First-principles data

We ran DFT (r2SCAN) on cubic C (carbon) (Fd3̄m) (hydrostatic tensile loading) and found that its separation r(C–C) of the neighboring atoms pulled apart most on loading to 0% mean linear strain is 1.541 Å, its separation r(C–C) of the neighboring atoms pulled apart most on loading to 0.8% mean linear strain is 1.553 Å, its separation r(C–C) of the neighboring atoms pulled apart most on loading to 2% mean linear strain is 1.572 Å, its separation r(C–C) of the neighboring atoms pulled apart most on loading to 4% mean linear strain is 1.602 Å, its separation r(C–C) of the neighboring atoms pulled apart most on loading to 6% mean linear strain is 1.633 Å and its separation r(C–C) of the neighboring atoms pulled apart most on loading to 8% mean linear strain is 1.664 Å.